DFT results

r2SCAN+rVV10 with independent particles and HSE06's gap, where absorption reaches 1 per μm gives TlAuCl₄ (C2/c) (gap: HSE06, wavelength: 589, thickness: 500) an absorption onset (α = 1 μm⁻¹) of 2.60 eV. r2SCAN+rVV10 with independent particles and HSE06's gap, where absorption reaches 1 per μm gives WSi₂As₂P₂ (R3m) (remark: by direct transitions alone, 0.13 eV above the indirect gap) an absorption onset (α = 1 μm⁻¹) of 0.66 eV. r2SCAN with independent particles and HSE06's gap, where absorption reaches 1 per μm gives Hg3BO3 (R-3c) (remark: by direct transitions alone, 0.22 eV above the indirect gap) an absorption onset (α = 1 μm⁻¹) of 3.89 eV. r2SCAN with independent particles and HSE06's gap, where absorption reaches 1 per μm gives K2Cd2Si2O7 (P-31m) (remark: by direct transitions alone, 1.14 eV above the indirect gap) an absorption onset (α = 1 μm⁻¹) of 5.53 eV. r2SCAN+rVV10 with independent particles and HSE06's gap, where absorption reaches 1 per μm predicts that rutile SnO₂ (remark: 0.79 eV above the gap) has an absorption onset (α = 1 μm⁻¹) of 3.70 eV. r2SCAN+rVV10 with independent particles and HSE06's gap, where absorption reaches 1 per μm gives ThTiBr₄Cl₄ (C2) (remark: by direct transitions alone, 0.11 eV above the indirect gap) an absorption onset (α = 1 μm⁻¹) of 3.16 eV. r2SCAN+rVV10 with independent particles and r2SCAN+rVV10's gap, where absorption reaches 1 per μm gives monoclinic InSe (remark: by direct transitions alone, 0.31 eV above the indirect gap) an absorption onset (α = 1 μm⁻¹) of 1.58 eV. r2SCAN+rVV10 with independent particles and HSE06's gap, where absorption reaches 1 per μm predicts that ZnP5S3 (P-1) (gap: HSE06, wavelength: 589, thickness: 500) (remark: by direct transitions alone, 0.04 eV above the indirect gap) has an absorption onset (α = 1 μm⁻¹) of 1.51 eV. an independent-particle absorption spectrum (r2SCAN, shifted to HSE06's gap) predicts that K₂Na₃Au₅H₁₅ (C2/m) (remark: by direct transitions alone, 0.07 eV above the indirect gap) has an absorption onset (α = 1 μm⁻¹) of 1.34 eV. r2SCAN with independent particles and r2SCAN's gap, where absorption reaches 1 per μm gives ZrOS (P2₁3) (remark: by direct transitions alone, 0.65 eV above the indirect gap) an absorption onset (α = 1 μm⁻¹) of 3.50 eV. r2SCAN+rVV10 with independent particles and HSE06's gap, where absorption reaches 1 per μm predicts that RaTeI (C2/m) has an absorption onset (α = 1 μm⁻¹) of 1.63 eV. r2SCAN with independent particles and G0W0's gap, where absorption reaches 1 per μm gives As8O11 (P1) (remark: by direct transitions alone, 0.03 eV above the indirect gap) an absorption onset (α = 1 μm⁻¹) of 3.62 eV. r2SCAN with independent particles and HSE06's gap, where absorption reaches 1 per μm predicts that ordered K₂Se₀.₅S₀.₅ (P4/mmm) has an absorption onset (α = 1 μm⁻¹) of 3.30 eV. r2SCAN+rVV10 with independent particles and HSE06's gap, where absorption reaches 1 per μm gives KN₃ (C2/m) (gap: HSE06, wavelength: 589, thickness: 500) an absorption onset (α = 1 μm⁻¹) of 5.69 eV. r2SCAN with independent particles and HSE06's gap, where absorption reaches 1 per μm predicts that CdSiSe₃ (I-42d) (remark: by direct transitions alone, 0.24 eV above the indirect gap) has an absorption onset (α = 1 μm⁻¹) of 2.92 eV. r2SCAN+rVV10 with independent particles and HSE06's gap, where absorption reaches 1 per μm gives Cs₂Te₃ (Cmc2₁) (remark: by direct transitions alone, 0.10 eV above the indirect gap) an absorption onset (α = 1 μm⁻¹) of 1.27 eV.